DFT results

## α-cristobalite SiO2(101) with 4.9 single silanols per nm², band of the O-H stretch of hydrogen-bonded OH bonded to Si (one mode per cell) at the reacting site before the step O-HfCl3* + N2H4 → O-HfCl2(NHNH2)* + HCl (earlier: HfCl4 binds at O-H and loses Cl as HCl), 1.6 nm² cell
DFT (PBEsol) results
average length of the stretching bonds: 0.985 angstrom